Calculated properties

Within HSE06, VSe [P63/mmc] (-2% biaxial strain in the (0001) plane) (remark: not the ground state) is found to have a net spin moment of 1.50 μB per atom. Within PBEsol, Sr2ZrIrO6 [C2/m] (at 6 GPa) is found to have a net spin moment of 0.06 μB per atom. Within M06-SX, CuCoY2O6 [R-3] is found to have a net spin moment of 0.20 μB per atom. K2NiF4-type NiRb2F4 (↑↑ spin arrangement) was studied in HSE06, where its net spin moment equals 0.29 μB per atom.